Computed values

Crystal	Symmetry	System	Functional	Remark	Result
O4 Ra2 Si1	P-3m1, trigonal	-	DFT (r2SCAN)	-	formation energy -3.07 eV per atom
Ge2 K1 Y1	Cmcm, orthorhombic	no spin	DFT (r2SCAN)	-	formation energy -0.51 eV per atom
GaV2O4	C2/c	-	r2SCAN+U	-	formation energy -2.35 eV per atom
CuTiTeO5	P212121	-	r2SCAN+rVV10	-	density 5.54 g/cm³; energy above competing phases 25 meV/atom; cohesive energy 5.10 eV/atom
Sb3 Sr3 V1	C2/m, monoclinic	-	PET-OMat, harmonic, on a structure that the potential relaxed and DFT didn't	-	lowest optical phonon at Γ (negative if imaginary) by a learned potential 29 cm⁻¹; highest phonon at Γ without the LO shift by a learned potential 250 cm⁻¹; lowest phonon among the waves that double the cell (negative if imaginary) by a learned potential 16 cm⁻¹; most imaginary phonon (negative, or 0 if there is none) by a learned potential 0 cm⁻¹; top of the phonon spectrum by a learned potential 250 cm⁻¹; mean phonon frequency by a learned potential 104 cm⁻¹
C14 Li1 S4 Ti1 V1	P1, triclinic	-	DFT (r2SCAN)	-	bulk modulus 90 GPa
Ti7Mn8Ga	P4mm	-	DFT (r2SCAN)	-	largest atomic moment 3.69 μB; magnetisation 0.20 T; size of the spin polarisation at Fermi level 49 %
Nb2PdSn2	Pnma	-	DFT (r2SCAN)	the magnetic order is undecided	largest atomic moment 0.17 μB; magnetisation 0.06 T; size of the spin polarisation at Fermi level 21 %; lead of parallel spins over the best other order 1 meV per magnetic atom
Cs6MgGe8	Pnnm	-	hybrid DFT (HSE06)	-	net magnetic moment 0.00 μB per atom
Au1 Ga1 O4 Zr1	C2/c, monoclinic	-	DFT (r2SCAN)	-	formation energy -2.26 eV per atom
As4 Ge3 Mg1 Ni1	P-1, triclinic	-	r2SCAN+rVV10	-	volume 21.2 Å³ per atom
Hf2 N2 O1	Cmc2$_{1}$, orthorhombic	-	hybrid DFT (HSE06)	-	net magnetic moment 0.00 μB per atom
Co1 Fe1 Sb1	F-43m, cubic	-	DFT (r2SCAN)	-	net magnetic moment 1.33 μB per atom
Pt2 Sb3 V1	R-3c, rhombohedral	-	r2SCAN+rVV10	-	formation energy -0.35 eV per atom
(11-21) La2 Mo1 O6 surface	P-3m1, trigonal	-	DFT (r2SCAN)	perhaps lowered by a distortion	surface energy 0.77 J/m²
As1 C4 Ta2 Ti1 V2	P6$_{3}$/mmc, hexagonal	-	DFT (r2SCAN)	-	volume 11.2 Å³ per atom